Compound & Symmetry & Method & Plasma energy in r2SCAN [eV] & Resistivity at 300 K of a square wire 8 nm wide in r2SCAN [μΩ cm] & Phonon-limited resistivity at 77 K by Ziman's formula in r2SCAN [μΩ cm] & Rise of the phonon-limited resistivity with temperature at 300 K in r2SCAN [% per K] & Drude lifetime of the electrons at 300 K [fs] & Ratio of the highest to the lowest resistivity by direction in r2SCAN \\
\hline
zirconium antimonide ZrSb & P2$_1$3, no. 198 & DFT (r2SCAN) & 3.83 & 44.5 & 3.62 & 0.36 & 14.3 & 1 \\